amorphous indium gallium zinc oxide with an atomic ratio of In:Ga:Zn = 5:1:6, Zn atom (neighbours O at 1.92, 1.93 and 2.04 Å; nearest metal In at 2.88 Å; 1.83 Å from the defect) at an O vacancy (charge +1; the missing O was bonded to 3 In and 1 Zn; nearest metals Zn at 1.8 Å, In at 2.3 Å, In at 2.5 Å, In at 2.8 Å and In at 2.9 Å); r2SCAN (remark: a learned potential made the glass; it may ionize in a larger cell; this form is never the stable one in HSE06); s-channel spin population in the atom's projector augmented-wave sphere 0.046 electrons; p contribution to the atom's net spin in its projector augmented-wave (PAW) sphere 0.040 electrons; nd↑ − nd↓ in the atom's PAW sphere 0.003 electrons
a-Ga2O3, Ga atom (neighbours O at 1.80, 1.83, 1.85 and 1.86 Å; nearest metal Ga at 2.99 Å; 3.25 Å from the defect) at an O vacancy (charge +1; the missing O was bonded to 3 Ga; nearest metals Ga at 1.9 Å, Ga at 2.2 Å, Ga at 2.3 Å, Ga at 3.3 Å and Ga at 3.4 Å); LAK on r2SCAN geometries (remark: a learned potential made the glass; this form is never the stable one in HSE06); s-channel spin population in the atom's projector augmented-wave sphere -0.001 electrons; p contribution to the atom's net spin in its projector augmented-wave (PAW) sphere -0.002 electrons; nd↑ − nd↓ in the atom's PAW sphere 0.000 electrons
amorphous ternary oxide containing indium and zinc in a mole ratio of 1 to 3, Zn atom (neighbours O at 1.96, 1.96, 2.04 and 2.10 Å; H at 1.73 Å; nearest metal Zn at 2.85 Å; 1.73 Å from the defect) at interstitial H (charge 0; as H on metal; nearest metals Zn at 1.7 Å, Zn at 2.1 Å, Zn at 2.8 Å, Zn at 3.0 Å and Zn at 3.1 Å); HSE06 on r2SCAN geometries (remark: a learned potential made the glass; the structure isn't a minimum in HSE06; this form is never the stable one in HSE06); s-channel spin population in the atom's projector augmented-wave sphere -0.005 electrons; p contribution to the atom's net spin in its projector augmented-wave (PAW) sphere 0.022 electrons; nd↑ − nd↓ in the atom's PAW sphere 0.071 electrons
amorphous indium gallium zinc oxide with an atomic ratio of In:Ga:Zn = 2:1:2, H atom (neighbours Zn at 1.75 Å (which has 4 O), Zn at 1.82 Å (3 O); nearest O at 2.33 and 2.44 Å) with the most spin in its sphere at interstitial H (charge 0; as H on metal; nearest metals Zn at 1.7 Å, Zn at 1.8 Å, In at 2.9 Å, In at 3.3 Å and In at 3.5 Å); LAK on r2SCAN geometries (remark: a learned potential made the glass; the structure isn't a minimum in HSE06; this form is never the stable one in HSE06); s-channel spin population in the atom's projector augmented-wave sphere 0.193 electrons
low-density non-crystalline InGaZnO4 (mass density 5.24 g/cm³), Zn atom (neighbours O at 1.87, 1.91 and 1.93 Å; nearest metal Ga at 3.16 Å; 2.49 Å from the defect) at interstitial H (charge 0; as H on metal; nearest metals Zn at 1.7 Å, In at 2.2 Å, Zn at 2.5 Å, Ga at 2.8 Å and In at 3.1 Å); HSE06 on r2SCAN geometries (remark: a learned potential made the glass; the structure isn't a minimum in HSE06; this form is never the stable one in HSE06); s-channel spin population in the atom's projector augmented-wave sphere -0.002 electrons; p contribution to the atom's net spin in its projector augmented-wave (PAW) sphere -0.002 electrons; nd↑ − nd↓ in the atom's PAW sphere 0.002 electrons
amorphous Ga-Zn oxide (Ga:Zn = 1:2), O atom (neighbours Zn at 1.95 Å (which has 4 O), Zn at 1.97 Å (5 O), Zn at 1.98 Å (4 O); H at 2.20 Å; 2.2 Å from the defect) with the most spin in its sphere at interstitial H (charge 0; as H on metal; nearest metals Zn at 1.6 Å, Zn at 1.7 Å, Ga at 2.6 Å, Zn at 2.7 Å and Zn at 2.9 Å); r2SCAN (remark: a learned potential made the glass; the structure isn't a minimum in HSE06; this form is never the stable one in HSE06); s-channel spin population in the atom's projector augmented-wave sphere 0.006 electrons; p contribution to the atom's net spin in its projector augmented-wave (PAW) sphere 0.181 electrons
amorphous In-Ga-Zn oxide (In:Ga:Zn = 1:1:2), Ga atom (neighbours O at 1.83, 1.84 and 1.87 Å; nearest metal Zn at 2.95 Å; 1.78 Å from the defect) with the most spin in its sphere at an O vacancy (charge +1; the missing O was bonded to 1 Ga and 2 Zn; nearest metals Ga at 1.8 Å, Zn at 2.0 Å, Zn at 2.4 Å, Zn at 3.5 Å and Zn at 3.7 Å); r2SCAN (remark: a learned potential made the glass; this form is never the stable one in HSE06); s-channel spin population in the atom's projector augmented-wave sphere 0.074 electrons; p contribution to the atom's net spin in its projector augmented-wave (PAW) sphere 0.085 electrons; nd↑ − nd↓ in the atom's PAW sphere 0.011 electrons
amorphous indium gallium zinc oxide with an atomic ratio of In:Ga:Zn = 4:1:1, In atom (neighbours O at 2.14, 2.15, 2.18, 2.22 and 2.48 Å; nearest metal Zn at 2.90 Å; 5.97 Å from the defect) at an O vacancy holding one H (charge 0; as H on metal; the missing O was bonded to 3 In and 1 Zn; nearest metals Zn at 1.6 Å, In at 2.1 Å, In at 2.2 Å, In at 3.6 Å and In at 3.6 Å); HSE06 on r2SCAN geometries (remark: a learned potential made the glass; this form is never the stable one in HSE06); s-channel spin population in the atom's projector augmented-wave sphere 0.019 electrons; p contribution to the atom's net spin in its projector augmented-wave (PAW) sphere 0.022 electrons; nd↑ − nd↓ in the atom's PAW sphere 0.012 electrons